DFT results

## orthorhombic WMoS2Se2 (Pmn21, no. 31), Sc on the W site (Sc_W), site fraction 1/4
r²SCAN results
remark: doubtful: the moment doesn't fit the electron count, so bands are partly filled on this k-mesh
net spin magnetic moment per cell: 2.068 μ_B
largest on-site spin moment: 0.338 μ_B

## tetragonal intermetallic V3Mo2Pd (P4/mmm, no. 123), neutral Mo-on-vanadium antisite (Mo_V) (next to 4 Mo, 4 Pd and 6 V), 24-atom simulation cell
vdW-DF-cx results
average DOS within approximately ±0.4 eV of the Fermi level: 0.985 states/eV per atom

## tetragonal intermetallic Ti4Pd4Au3 (I4/mmm, no. 139), (001)-oriented surface, 15.7 Å thick layer
GAM results
average DOS within approximately ±0.2 eV of the Fermi level: 1.229 states/eV per atom

## tetragonal intermetallic La14YAl (P4/mmm, no. 123)
r²SCAN results
average DOS within approximately ±0.4 eV of the Fermi level: 1.439 states/eV per atom

## orthorhombic intermetallic MgIn3Sn2 (Cmmm, no. 65)
HSE06 results
remark: doubtful: it includes the strain energy of another functional's geometry
ΔE_f: 0.02 eV atom⁻¹

## monoclinic BaSbO3 (C2/m, no. 12)
rSCAN results
remark: doubtful
hole eff. mass (directional harmonic avg.): 0.608 mₑ

## TiRh3 (Pm-3m), Nb substituting for Ti, 1 in 8
HSE06 results
average DOS within approximately ±0.4 eV of the Fermi level: 0.533 states/eV per atom

## rhombohedral V8Ga4BC3 (R3m, no. 160)
r²SCAN results
volume: 11.9 Å3/atom

## orthorhombic lanthanum tungsten nitride La2WN4 (Fddd, no. 70), (001)-oriented surface, 6.6 Å thick layer
r²SCAN results
CBM depth below vacuum: 3.38 eV

## monoclinic rubidium magnesium manganese chloride RbMgMnCl6 (C2, no. 5), (100)-oriented surface, 13.0 Å thick layer
HSE06 results
mean nearest-neighbour (NN) spacing: 2.420 Å
z_max − z_min of the slab's atomic positions: 12.80 Å
shortest nearest-neighbor distance: 2.216 Å

## delafossite copper indium oxide (R-3m, no. 166), Pt on the In site (Pt_In), site fraction 1/7
HSE06 results
remark: doubtful: it includes the strain energy of another functional's geometry
substitution energy E_sub: 4.57 eV

## hexagonal silver telluride Ag3Te (P63/mmc, no. 194), (10-10)-oriented surface, 10.7 Å thick layer
PET-MAD-S 1.6 (machine-learned potential) results
surface energy: 0.36 J/m2